RPBE on r²SCAN+rVV10 geometries run on a shorted capacitor of wurtzite Al0.67Sc0.33N (0001) between Ti-ended TiN(111) electrodes, 8 cation planes thick, ordered alloy with zigzag chains of the rarer cation, rock-salt TiN strained to fit the film, single domain, with 1/3 N added for each outermost cation at its top interface, polarized toward the top interface (remark: not checked against measurements; the electrode is strained by up to 5.6%) finished: electric field in the film perpendicular to the interfaces (positive in the polarisation direction) = 5.1 MV/cm
harmonic transition-state theory on r²SCAN+rVV10//rev-vdW-DF2 run on the reaction AlH2(N(CH3)3)* → AlH(N(CH3)3)* + H* on Cu(111) (remark: the same calculation in rev-vdW-DF2 missed its lab check on barriers) finished: lg(k_fwd/s⁻¹) at 200 °C = 12.6, lg(k_fwd/s⁻¹) at 300 °C = 12.7, lg(k_fwd/s⁻¹) at 400 °C = 12.8, log10 kb (s⁻¹ per site, unit coverages) at 300 °C = 12.2
HISS run on C (Fd-3m), Hg_{C} center, total magnetic moment 2 μB for q = 0 and 1 μB for q = -1 (remark: the spin is unsure; such values missed their lab check) finished: emission linewidth at 0 K for electron capture by the 0 charge state = 0.17 eV, luminescence band width at 0 K for capture of a hole by the defect with charge -1 = 0.17 eV
G0W0@r²SCAN + r²SCAN+rVV10 relaxation energies run on 2H-MoTe2, Ge_{Te} center (remark: a lower state may be missing; not converged with the cell's size; not checked against measurements) finished: trap level Et − Ev (−/0) = 0.85 eV
rev-vdW-DF2 run on SiF on Mo(111), surface cell area 1.2 nm² finished: eΦ at an adsorbate coverage of 8.3 per nm² = 6.31 eV, Bader net charge per adsorbed species (mean) at 8.3/nm² = -0.29 e, eΦ at an adsorbate coverage of 10.0 per nm² = 6.53 eV, Bader net charge per adsorbed species (mean) at 10.0/nm² = -0.22 e, eΦ at an adsorbate coverage of 11.6 per nm² = 6.60 eV, Bader net charge per adsorbed species (mean) at 11.6/nm² = -0.18 e
RPBE ΔSCF on r²SCAN+rVV10 geometries run on pristine (010) facet of Pnma NiSi (smallest lattice constant b), C atom (bonded to H and 2 C; one of 4 alike) of intact adsorbed benzotriazole, adsorbed at an areal density of 0.89/nm² (remark: its lab check passed, but had no case like this; the thin slab distorts; the surface is metastable, as it has a lower form) finished: C 1s core-level binding energy relative to EF (calibrated against one experimental peak) = 284.48 eV
PBEsol run on HfNi4P2 (P42/mnm), r2SCAN structure finished: areal ballistic conductance for transport normal to the (001) plane = 0.660 ×10¹⁵ S/m², areal ballistic conductance for transport normal to the (100) plane = 0.599 ×10¹⁵ S/m², areal ballistic conductance for transport normal to the (110) plane = 0.616 ×10¹⁵ S/m², areal ballistic conductance for transport normal to the (101) plane = 0.647 ×10¹⁵ S/m², areal ballistic conductance for transport normal to the (111) plane = 0.636 ×10¹⁵ S/m²
HSE06 run on polar orthorhombic (Pca21) ZrO2 with Mo on 12.5% of the cation sites and compensating vacancies on 6.25% of the cation sites, stress-free, one quasi-random Zr26Mo4O64 cell (remark: the polar phase is strongly distorted) finished: average clamped static dielectric constant = 30.6, long-axis (a) static dielectric constant, strain-clamped = 21.5, static relative permittivity εr along the b axis at constant strain = 31.8, clamped static relative permittivity along the polar axis c = 38.4
HSE06 run on polar orthorhombic (Pca21) Hf0.5Zr0.5O2 with Ti on 6.25% of the cation sites, stress-free, one quasi-random Hf15Zr15Ti2O64 cell, single domain, axis 1 the long one and 3 along the polarization as counted from fluorite (remark: not checked against measurements) finished: elastic tensor component C11 = 289 GPa, elastic tensor component C22 = 392 GPa, elastic tensor component C33 = 387 GPa, elastic tensor component C23 = 117 GPa, elastic tensor component C13 = 68 GPa, elastic tensor component C12 = 102 GPa
PBEsol with a finer k-mesh on r²SCAN+rVV10 geometries run on a shorted capacitor of wurtzite Al0.67Sc0.33N (0001) between Al(111) electrodes, 8 cation planes thick, ordered alloy with zigzag chains of the rarer cation, fcc Al strained to fit the film, abrupt single-domain model, with 1/3 H added for each outermost cation at its top interface, polarized toward the top interface (remark: the same calculation in HSE06 missed its lab check; an electrode reconstructed) finished: electron Schottky barrier height with polarization pointing away from the interface = 0.61 eV, Φn (P pointing toward the interface) = 0.66 eV, hole Schottky barrier height with polarization pointing away from the interface = 2.18 eV, hole injection barrier at the electrode to which the polarization points = 2.13 eV
r²SCAN+rVV10 run on TiF4 on Ru(0001) with every fcc hollow filled by H, not dissociated, surface concentration 0.99E14 cm-2 finished: Q_Bader(adsorbate), net = -0.05 e, adsorbate-induced work-function shift, Δφ = 0.04 eV
transition-state theory on HSE06-D3(BJ)//r²SCAN+rVV10 run on amorphous HfO2 surface bearing 6.7 OH groups per nm², reaction butanal → butanal* (bound by its C and its O), 10 Pa gas pressure, 1.19 nm² cell (remark: r2SCAN+rVV10 missed its lab check on sticking probabilities; one patch of a glass that a learned potential made; the product can fall back, so it assumes a further step that takes 1 s; with estimated vibrations) finished: log10 of the net rate per site in s⁻¹ at 150 °C, for this reaction in the absence of competing ones = -3.6, log10 of the net rate per site in s⁻¹ at 250 °C, for this reaction in the absence of competing ones = -5.3, log10 of the net rate per site in s⁻¹ at 350 °C, for this reaction in the absence of competing ones = -6.6, log10 of the net rate per site in s⁻¹ at 450 °C, for this reaction in the absence of competing ones = -7.6
transition-state theory on RPBE//r²SCAN+rVV10 run on α-cristobalite SiO2(101) with 4.9 single silanols per nm², etch step (*O)2(*S)SiF + HCl(g) → (*O)(*S)SiClF + *OH (HCl breaking the Si-O back bond; S in place of one of the site's O neighbours), 1.63 nm² cell (remark: r2SCAN+rVV10 missed its lab check on barriers) finished: log10 of the rate of passing over the activation barrier in s⁻¹ per available site, gas reactant at 1 Torr, 25 °C = -24.7, log10 of the rate of passing over the activation barrier in s⁻¹ per available site, gas reactant at 1 Torr, 250 °C = -13.1, log10 of the rate of passing over the activation barrier in s⁻¹ per available site, gas reactant at 1 Torr, 600 °C = -6.8
RPBE//r²SCAN+rVV10 run on Si(100)-(2×1), with one H on each dimer atom, etch step (*Si)2(*SiH)SiBr + HBr(g) → (*Si)2SiBr2 + *SiH2 (HBr breaking the Si-Si dimer bond), 1.18 nm² cell (remark: not checked against measurements) finished: reaction energy ΔEr (product relative to isolated reactants) = 0.27 eV
PBE0-D3(BJ)//ωB97X-D3(BJ) run on the gas-phase dissociative ionization e⁻ + AlH3(NH3) → AlH3⁺ + NH3 + 2 e⁻ (remark: not checked against measurements) finished: Eth (thermochemical, 0 K) = 11.39 eV
rev-vdW-DF2 run on chain-C6 adsorbed on Al/Ni-terminated NiAl(110), chain-C6: a chain of bare carbon atoms finished: adsorbate net charge from Bader charge analysis = -1.96 e, ΔΦ (after minus before adsorption) at one adsorbate per 0.94 nm² = 0.08 eV, upper end of the adsorbate's harmonic vibrational spectrum = 1860 cm-1
r²SCAN on HSE06 geometries run on 4H-SiC, Ni_{Si} center, 4H polytype, charge -1, spin 3/2, on the hexagonal site of Si, about C3v symmetry, nucleus: Si with 4 C at 1.88 to 1.89 Å, 6.17 Å from the atom with the most spin, mean of 3 alike (remark: the isotropic part lacks core polarization) finished: isotropic part of the ²⁹Si hyperfine tensor = -1.64 MHz, b(²⁹Si) (A∥ = a + 2b) = -0.15 MHz
r²SCAN+rVV10 run on O-deficient, Be-doped monoclinic Hf0.5Zr0.5O2 (P21/c), 9.38% of cation sites holding Be and 4.69% of O sites empty for charge neutrality, unstressed, disorder represented by a single Zr15Hf14Be3O61 quasirandom cell (remark: not checked against measurements) finished: relative energy with respect to the ferroelectric Pca2_1 phase = -46.4 meV per formula unit
HSE06 on r²SCAN geometries run on InP (F-43m), shifted antiphase boundary on (110), after in-plane rigid-body translation from the ideal structure, repeat period 30 Å (remark: not checked against measurements) finished: calculated band gap of the perfect crystal = 1.350 eV
DLPNO-CCSD(T)/CBS//B3LYP-D4 plus ωB97M-V/SMD solvation run on transformation of CH3C(O)OOH plus SiHF3 into CH3COOH plus SiF3(OH) under aqueous conditions, purely implicit solvation in pure water, undissociated molecules at 1 M (remark: checked against only a few measurements) finished: reaction free energy at 25 °C = -456.4 kJ mol⁻¹
ωB97M-V/SMD//B3LYP-D4 with no outer waters run on aqueous conversion of [Al(C2H5O7P2)(OH)(H2O)3]⁻ (octahedral, singlet, ligand bound by 2 phosphoryl O, protonated at alcohol O and phosphoryl O) to [Al(C2H5O7P2)(OH)(H2O)2]⁻ (trigonal bipyramidal, singlet, ligand bound by 2 phosphoryl O, protonated at alcohol O and phosphoryl O), balanced by liquid water; ligand, in any protonation state: 1-hydroxyethane-1,1-diphosphonate (remark: not checked against measurements) finished: standard Gibbs energy change at 25 °C = 2.0 kJ mol⁻¹
r2SCAN run on w-Al0.67Sc0.33N:Y with Y at 8.33% of cation sites, stress-free, one Al28Sc16Y4N48 SQS, homogeneous ferroelectric reversal along the path through the layered-hexagonal nonpolar reference (remark: not checked against measurements) finished: polarization switching barrier = 99.3 meV per formula unit, energy difference between the reversed and initial states at fixed dopant positions = 4.2 meV per formula unit
r²SCAN+rVV10 run on wurtzite GaN with Mg on 8.33% of the cation sites and O on 8.33% of the anion sites, stress-free, one quasi-random Ga44Mg4N44O4 cell, uniform polarization reversal through the layered hexagonal structure (remark: this method missed its lab check; real films switch at far lower fields) finished: ideal coercive field from the steepest point of the switching energy profile, forward = 38.5 MV/cm, intrinsic coercive field from the maximum slope of the switching path, backward = 38.2 MV/cm
TASK run on N vacancy near the Si3N4/polar-Al0.25Ga0.75N interfaces, amorphous Si3N4 on Al0.25Ga0.75N(000-1) (N face), interface no. 2, 4.0 Å from the interface into the Si3N4, site with 3 Si nearest neighbours (remark: one site in one model; the defect moves or rebonds away from this site; the same calculation in HSE06 missed its lab check) finished: disproportionation energy U_eff for 2 D^q → D^(q+1) + D^(q−1), q = 0 = -1.37 eV